DFT results

Within ωB97X-D3(BJ), gaseous HfCl4(C2H4)⁻ (doublet, anion of: tetrachloro(ethylene)hafnium) is found to have a charge on the Hf atom from Hirshfeld population analysis (HPA) of 0.49 e, a Hirshfeld q$_{min}$(Cl) of -0.32 e, a maximum Cl partial atomic charge (Hirshfeld) of -0.31 e, a net Hirshfeld charge on the ethylene ligand of -0.23 e, an unpaired spin population on hafnium from Hirshfeld analysis of 0.29 and a minimum Hirshfeld spin population on any Cl atom of 0.01.

Within ωB97X-D3(BJ), gaseous Hf(MeCp)Me(OMe)⁻ (singlet, anion of: methoxo(methyl)(methylcyclopentadienyl)hafnium) (remark: more diffuse functions might bind the anion more) is found to have a charge on the Hf atom from Hirshfeld population analysis (HPA) of 0.25 e, a sum of Hirshfeld atomic charges over the MeCp ligand of -0.53 e, a sum of Hirshfeld atomic charges over the CH3 ligand of -0.37 e and a Hirshfeld fragment charge of CH3O of -0.35 e.

gaseous Hf(OEt)2 (name: diethoxohafnium) was studied in ωB97X-D3(BJ), where its charge on the Hf atom from Hirshfeld population analysis (HPA) equals 0.38 e and its Hirshfeld charge on each ethoxo ligand equals -0.19 e.

Within ωB97X-D3(BJ), gaseous HfBr4⁻ (doublet, anion of: hafnium tetrabromide) is found to have a charge on the Hf atom from Hirshfeld population analysis (HPA) of 0.28 e, a Hirshfeld charge q(Br) per atom of -0.32 e, an unpaired spin population on hafnium from Hirshfeld analysis of 0.83 and a Hirshfeld atomic spin population of each Br of 0.04.

Within ωB97X-D3(BJ), gaseous Hf(EtCp)(NMe2)3 (name: tris(dimethylamido)(ethylcyclopentadienyl)hafnium) is found to have a charge on the Hf atom from Hirshfeld population analysis (HPA) of 0.62 e, an EtCp ligand charge (Hirshfeld) of -0.05 e, a q$_{min}$ (Hirshfeld, one NMe2 ligand) of -0.21 e and a highest Hirshfeld charge on an NMe2 ligand of -0.18 e.

gaseous HfCpBr2⁺ (singlet, cation of: dibromo(cyclopentadienyl)hafnium) was studied in ωB97X-D3(BJ), where its charge on the Hf atom from Hirshfeld population analysis (HPA) equals 0.80 e, its sum of Hirshfeld atomic charges over the C5H5 ligand equals 0.32 e and its Hirshfeld charge q(Br) per atom equals -0.06 e.

gaseous HfCp2(OH)2⁺ (doublet, cation of: bis(cyclopentadienyl)dihydroxohafnium) was studied in ωB97X-D3(BJ), where its charge on the Hf atom from Hirshfeld population analysis (HPA) equals 0.67 e, its least positive Hirshfeld charge on one cyclopentadienyl ligand equals 0.20 e, its most positive Hirshfeld charge on one cyclopentadienyl ligand equals 0.48 e, its Hirshfeld group charge of each hydroxido ligand equals -0.17 e, its unpaired spin population on hafnium from Hirshfeld analysis equals 0.01 and its lowest Hirshfeld spin population on one cyclopentadienyl ligand equals 0.17.

Within ωB97X-D3(BJ), gaseous Hf(NMe2)(OH)2⁻ (singlet, anion of: (dimethylamido)dihydroxohafnium) is found to have a charge on the Hf atom from Hirshfeld population analysis (HPA) of 0.07 e, a Hirshfeld charge of the dimethylamido group of -0.35 e and a Hirshfeld group charge of each hydroxido ligand of -0.36 e.